Simulation summary

Calculations on an O atom (bonded to 4 In; 2.88 Å from the defect) at interstitial H (charge -1; as H on metal; nearest metals Zn at 1.9 Å, In at 2.0 Å, Zn at 2.1 Å, Zn at 2.8 Å and In at 3.3 Å) in amorphous In-Zn oxide (In:Zn = 2:1) with DFT (r2SCAN) (remark: not checked against measurements; a learned potential made the glass; usually not the lowest form at this charge; without the cell's charged background, about 0.2 eV higher per unit of positive charge; with the core hole its sign may differ) yield a ΔEB(O 1s, initial state) with respect to the pristine-film O average of -0.17 eV and an initial-state O 1s core-level binding energy shift relative to the same atom in the defect-free structure of -0.11 eV.
With r2SCAN with half a core hole, we obtain for the O atom (of those within 4 Å) whose 1s level changes most at an O vacancy (charge 0) in amorphous ternary oxide containing gallium and zinc in a mole ratio of 2 to 1 (remark: such values missed their lab check; a learned potential made the glass; some sites include a lasting rearrangement of the glass) an E_centroid (O K-edge XAS, 528–548 eV, 1 eV broadening, calibrated to expt. ZnO peak, avg. of the 13 sites bonded to 3 Ga) of 539.19 eV, a normalized first moment of the O K-edge XAS (528 to 548 eV, 1 eV broadening, aligned to the measured ZnO peak), averaged across the 3 sites with bonds to 1 Ga and 3 Zn of 538.70 eV, an O K-edge onset shift relative to the same atom without the defect, averaged over 32 sites of -0.43 eV, a shift of the O K-edge absorption threshold with respect to the same atom in the absence of the defect, minimum across 32 sites of -1.41 eV, a change in onset energy of an atom's O K-edge absorption on introducing the defect, highest of 32 sites of 0.45 eV and a 1σ spread in the O K-edge onset shift across 32 sites of 0.44 eV.
Calculations on the complex formed by a substitutional silicon impurity at the hafnium site and a substitutional yttrium impurity at the hafnium site in monoclinic hafnia [P21/c] (most stable geometry for each charge state) with hybrid DFT (HSE06) (remark: not checked against measurements) yield an Ω_rel for q = -1 with EF at the valence-band maximum of 9.9 Å^3, a relaxation volume of the defect with charge -1, electron chemical potential at the CBM of 9.8 Å^3, a slope of defect formation energy vs. (001) biaxial tensile strain, charge state -1, Fermi level at VBM of -30 meV/% and a strain coefficient of the formation energy for uniaxial stress along [100], tension positive, charge state q = -1, EF = VBM of -52 meV/%.
With hybrid DFT (HSE06), we obtain for the silver interstitial in cubic lanthana (remark: a further charge may be stable; a lower state may be missing; the carriers may be the host's own; this method missed its lab check) a max. stable charge state q of 3 e.